Crystal & Symmetry & Functional & Magnetic moment [μB/atom] \\
\hline
LuAuTe₂ & P4̄2₁m & r2SCAN & 0.00 \\
Sr₂PdTiO₆ & C2/m & PBEsol & 0.00 \\
La2BeN2 & I4/mmm & r²SCAN+rVV10 & 0.03 \\
KNaO & P4/nmm & r2SCAN & 0.00 \\